Al3GaN6Y2 in P-6m2; HSE06 (remark: doubtful: it includes the strain energy of another functional's geometry); energy of formation -0.96 eV/atom
Al5P4Sb in I-4, -1.5% biaxial strain in the (001) plane; B1WC; theoretical smallest direct gap 2.284 eV
copper(II) sulphide in P6_3mc; PBEsol+D3(BJ); density of states within about 0.4 eV of the Fermi level 0.779 states/eV per atom
CTi2 in P-3m1; RPA@r2SCAN (remark: doubtful: it includes the strain energy of another functional's geometry); energy of formation -0.63 eV/atom
CaPbS2 in C2/m; r2SCAN (remark: doubtful); mean electron mass 0.56 m_e
CGe5 in P2_1, +4.5% uniaxial strain along [010], other dimensions held; MS2; density of states within about 0.4 eV of the Fermi level 0.252 states/eV per atom
HfPtSe6Sn in R3, at 1.5 GPa; rVV10; volume 24.4 Å³/atom
BHfSTi in R3m; MACE-MPA-0 (machine-learned potential); energy of formation -1.09 eV/atom
CuGaS2 in P63/mmc; r2SCAN; density 4.257 g/cm³; mean distance to the nearest neighbour 2.208 Å; lattice constant a 3.599 Å; lattice constant c 13.73 Å; mean distance from the S site to its 4 nearest neighbours 2.372 Å; vs experiment: CuGaS2 (chalcopyrite, I-42d): density 4.29 g/cm³
chromium disilicide in Fddd, +3% biaxial strain in the (001) plane; PET-OMat-S (machine-learned potential); energy relative to the unstrained cell 17.92 meV/atom; mean in-plane stress, positive in tension 7.703 GPa
In2S5SeY2 in Cm; rVV10; hole mass (harmonic mean over directions) 0.723 m_e; shear modulus (Hill average) 18.13 GPa; Young's modulus (Hill average) 47.20 GPa; highest zone-centre vibration of the computed cell 340.9 cm⁻¹; energy of mixing from YInSe3 and YInS3 in the P3m1 structure 18.04 meV/atom; Poisson's ratio (Hill average) 0.302
La4NiIn3 in Pmm2; SG4; density of states within about 0.2 eV of the Fermi level 0.968 states/eV per atom
Bi2Cs2SrZn in P-4m2; HSE12; volume 42.6 Å³/atom
Na2Mg2PSb in P4mm; BLYP; elastic constant C13 16.04 GPa; elastic constant C33 56.86 GPa; elastic constant C44 9.34 GPa; Poisson's ratio (Hill average) 0.287; longitudinal speed of sound in a polycrystal 4.280 km/s; transverse speed of sound in a polycrystal 2.341 km/s
K2Li2SeTe in P4mm, +2.4% uniaxial strain along [110]; HISS; theoretical smallest direct gap 3.586 eV; energy relative to the unstrained cell 1.900 meV/atom; uniaxial stress, positive in tension 0.918 GPa
Cu7Ge in Fm-3m; PET-OMat-S (machine-learned potential); volume 12.3 Å³/atom